Computed values

compound & case & method & remark & per-cell infrared absorption intensity summed over x and y in the surface plane [km/mol] \\
\hline
α-cristobalite SiO2(101) with 4.9 single silanols per nm² & band of the Si-O stretch of OH bonded to Si (mixed with the motion of the slab's own bonds; one mode per cell) at the reacting site after the step O-HfCl3* + H2Se → O-HfCl2(SeH)* + HCl (earlier: HfCl4 binds at O-H and loses Cl as HCl), 1.6 nm² cell & GGA-PBEsol & not checked against measurements; the product may have lower forms; rough, from few k-points & 170 \\